Sr$_{3}$NbN$_{3}$ (Cmcm, No. 63) by DFT (r2SCAN) → elastic Debye temperature 351.2 K
Nb$_{2}$IrAl$_{5}$ (C2/m, No. 12) by hybrid DFT (HSE06) → elastic Debye temperature 363.6 K
MnPtCoAl (F-43m, No. 216) by DFT (r2SCAN) → elastic Debye temperature 406.6 K
NaNi$_{2}$In$_{2}$ (C2/m, No. 12), keeping the SrNi$_{2}$In$_{2}$ lattice by hybrid DFT (HSE06) → elastic Debye temperature 218.7 K